We ran MS-PBEl on the (110) surface of RhPtGe in F-43m (10.1 Å film) and found that its work function Φ is 4.75 eV.

When a (100) surface slab of ZnPt2Rh (~8 Å thick ({110} of the parent tetragonal lattice), outermost Pt replaced by Pd) is calculated with DFT-r2SCAN, the work function Φ is 4.75 eV.

We ran TM on the (11-20) facet of hexagonal InNb4C2P in P-6m2 (film thickness 8.0 Å) and found that its work function Φ is 3.81 eV.

We ran DFT (LDA) on the (100) surface of SrNi2Sb2 in P4/nmm (4.5 Å film) and found that its work function Φ is 3.71 eV.

When the (100) facet of monoclinic Bi3Ca2 in C2/m (film thickness 12.0 Å) is calculated with DFT-HSE06, the work function Φ is 4.29 eV.

When the (100) facet of tetragonal MoTiN in P4/nmm (film thickness 4.6 Å) is calculated with MS1, the work function Φ is 3.52 eV.

When the neutral chlorine vacancy (V_Cl) in a sheet of AsSeCl (36 atoms/cell) is calculated with DFT (LDA) (remark: doubtful: the smearing may have much effect on the result), the work function Φ is 5.36 eV.

We ran DFT-r2SCAN on the (101) facet of tetragonal Sn2Rh2Sr in I4/mmm (film thickness 4.1 Å) and found that its work function Φ is 4.48 eV.

We ran r²SCAN+SOC on the (100) facet of orthorhombic Ga6Mg2Ba in Immm (film thickness 6.5 Å) and found that its work function Φ is 3.72 eV.

We ran DFT-PBEsol on the (100) surface of UPb2 in Cmmm (6.7 Å film) and found that its work function Φ is 3.82 eV.

When the (11-20) surface of BaSrPd2P2 in P-3m1 (4.1 Å film) is calculated with mBEEF, the work function Φ is 2.46 eV.

When the (010) facet of orthorhombic NbTa2P in Cmcm (film thickness 4.8 Å) is calculated with mBEEF, the work function Φ is 4.28 eV.